Simulation summary

[DFT (PBEsol)] Y2Pd2Pb (P4/mbm), -0.5% strain applied along the [001] axis (remark: doubtful): DOS within ~0.2 eV of E_F = 0.562 states/eV per atom, E_strain = 0.141 meV per atom
[rVV10] NbWTa2S3Te3Se2 (P3m1), (0001)-plane biaxial strain: -1%: a-axis lattice constant = 3.462 Å, cell length c = 26.48 Å, crystal density = 7.705 g/cm^3, mean nearest-neighbor separation = 2.612 Å, distance from tungsten to the closest atom in its first coordination shell = 2.587 Å, longest W bond length in the first coordination shell = 2.756 Å
[r2SCAN meta-GGA] Bi2ScAlO6 (P4/mmm), at 8 GPa: relative change in volume ΔV/V_0 = -3.937 %
[DFT (PBEsol)] La2ScAlO6 (P4/mmm) (remark: doubtful): shear modulus (VRH average) = 96.64 GPa, VRH Young's modulus = 247.3 GPa, single-crystal elastic constant C44 = 68.51 GPa
[DFT (PBE)] h-BN, -0.8% strain applied along the [11-20] axis (remark: doubtful: the cell may not be fully relaxed): m_e* = 0.53 mₑ
[DFT (PBEsol)] TaVO5 (I4mm) (remark: doubtful: the gap is so narrow that the bands may be crossed or inverted): theoretical smallest valence-to-conduction band gap at the same k-point = 0.141 eV
[DFT (PBEsol)] HfZrO4 (P2_1/c): crystal density = 7.387 g/cm^3, mean nearest-neighbor separation = 2.078 Å, a-axis lattice constant = 5.802 Å, b = 4.828 Å, cell length c = 5.801 Å, ∠(a, c) of the conventional cell = 112.6 deg
[DFT (PBE)] Ir5Co3Al8 (Amm2): DOS within ~0.4 eV of E_F = 0.297 states/eV per atom
[DFT (PBEsol)] LiAg (Cmcm): formation energy per atom = -0.13 eV/atom
[DFT (PBEsol)] CrN (I4/mmm), (100)-plane biaxial strain: +2.4%: net magnetic moment μ = 0.00 μB/atom
[SevenNet-l3i5 (machine-learned potential)] Ni2STe (P-6m2): volume per atom = 16.0 A^3/atom
[r2SCAN meta-GGA] MnS (R-3m), (0001)-plane biaxial strain: -3.6%: max. atomic spin moment m_s = 4.219 μ_B [experiment: unstrained MnS (α, Fm-3m): ordered moment 5 μB (for Mn, 4.2 K)]
[DFT (PBE)] MoSn3S8 (R-3m), (11-20)-plane biaxial strain: -2.4%: strain perpendicular to the (11-20) plane = 1.675 %
[MACE-MPA-0 (machine-learned potential)] InGaSb2 (Cm): shear modulus (VRH average) = 21.86 GPa, VRH Young's modulus = 56.34 GPa, polycrystalline Poisson's ratio ν (Hill average) = 0.288, Vickers hardness H_V from an empirical formula = 3.302 GPa, longitudinal wave velocity of the polycrystalline aggregate = 3.684 km/s, isotropic aggregate V_S = 2.009 km/s
[MACE-MPA-0 (machine-learned potential)] PtPdGeSi (Pmc2_1): formation energy per atom = -0.52 eV/atom
[HSE06@PBE] MoSeTe, sheet: theoretical E_gap = 1.66 eV
[DFT (PBEsol)] Ga4Al2PAs5 (Cm), (100)-plane biaxial strain: +3%: orientationally averaged effective hole mass (harmonic average) = 0.116 mₑ, E_strain = 18.92 meV per atom, direction-averaged in-plane stress σ_ip (positive for tension) = 4.392 GPa
[PET-OMat-S (machine-learned potential)] Tl2BiSbS4 (C2/m): volume per atom = 27.0 A^3/atom
[rev-vdW-DF2] ZrCl4 (P2/c) (remark: doubtful): orientationally averaged effective hole mass (harmonic average) = 1.724 mₑ
[DFT (PBEsol)] SiSn (Fm-3m): crystal density = 5.601 g/cm^3, mean nearest-neighbor separation = 2.792 Å, a-axis lattice constant = 5.584 Å, shortest Sn–X distance (X any atom) = 2.792 Å
[DFT (PBE)] W2CrO9 (Cmmm): volume per atom = 14.5 A^3/atom
[DFT (PBE)] TiFeCoPt (P4mm): DOS within ~0.2 eV of E_F = 0.919 states/eV per atom, mean Fermi speed = 2.112 10⁵ m/s, electron spin polarization in an energy window around E_F = -69.11 %, max. atomic spin moment m_s = 2.218 μ_B
[r2SCAN meta-GGA] KFeS2O8 (C2/m): max. atomic spin moment m_s = 4.200 μ_B
[MACE-MPA-0 (machine-learned potential)] rutile-type ZrO2 (P42/mnm): formation energy per atom = -3.48 eV/atom [experiment: ZrO2 (phase not stated): formation enthalpy -1095 kJ/mol (298 K)]